Simulation summary

According to GGA-PBEsol, BeAg2PbSe4 (space group No. 82) has a formation energy of -0.25 eV per atom. According to r²SCAN, Mn2B2Sn (space group No. 65) (remark: doubtful: it includes the strain energy of another functional's geometry) has a formation energy of 0.10 eV per atom. According to r²SCAN, ZnHg4SeTe4 (space group No. 44) has a formation energy of -0.26 eV per atom. At the PET-MAD-S 1.6 (machine-learned potential) level, Ta4AuC2Bi (space group No. 187) shows a formation energy of -0.32 eV per atom. At the PET-OMAD-S (machine-learned potential) level, ZnPbHg6Se8 (space group Pm) shows a formation energy of -0.25 eV per atom. According to GGA-PBEsol, Li2HgSiS2Se2 (space group Fmm2) has a formation energy of -0.79 eV per atom. According to r²SCAN, ZrPdSi3 (space group No. 10) has a formation energy of -0.53 eV per atom. At the WC level, Os2Al3Ga (space group C2) shows a formation energy of -0.44 eV per atom. At the LDA level, Hg8Te3Se5 (space group No. 8) (remark: doubtful: it includes the strain energy of another functional's geometry) shows a formation energy of -0.07 eV per atom. According to r²SCAN, V3Co2 (space group P4/mmm) (remark: doubtful: it includes the strain energy of another functional's geometry) has a formation energy of -0.13 eV per atom. At the SCAN level, Li3AgLu4Se8 (space group No. 164) (remark: doubtful: it includes the strain energy of another functional's geometry) shows a formation energy of -1.69 eV per atom. At the r²SCAN level, AgLi2AcBi2 (space group No. 164) shows a formation energy of -0.70 eV per atom. According to LDA, AuCoS2 (space group No. 13) (remark: doubtful: it includes the strain energy of another functional's geometry) has a formation energy of -0.45 eV per atom. At the SevenNet-l3i5 (machine-learned potential) level, Cu3Pt2Ni (space group No. 156) shows a formation energy of -0.05 eV per atom. At the HSE level, Ag5Zn2 (space group No. 139) shows a formation energy of -0.02 eV per atom. At the r2SCAN+rVV10 level, Ge4Se3Te (space group No. 6) shows a formation energy of -0.15 eV per atom. According to r²SCAN, Mg2SnCdSe4 (space group No. 12) has a formation energy of -0.96 eV per atom. According to GGA-PBEsol, Ag2Ni (space group No. 164) has a formation energy of 0.19 eV per atom. At the PET-OMat-S (machine-learned potential) level, Hf2WSi3C6 (space group No. 156) shows a formation energy of 0.04 eV per atom. At the MACE-MPA-0 (machine-learned potential) level, Y5C (space group R-3m) shows a formation energy of -0.15 eV per atom. At the r²SCAN level, Mg2SnS2Te (space group No. 139) shows a formation energy of -0.91 eV per atom. According to MACE-MPA-0 (machine-learned potential), CuCo3 (space group No. 187) has a formation energy of 0.06 eV per atom. At the HSE level, ZnSe (space group No. 194) (remark: doubtful: it includes the strain energy of another functional's geometry) shows a formation energy of -0.53 eV per atom. As measured, ZnSe (F-43m) has a formation enthalpy of -163 kJ/mol (298 K). At the r²SCAN level, NbMo4Co (space group No. 216) (remark: not the ground state; doubtful) shows a formation energy of 0.41 eV per atom.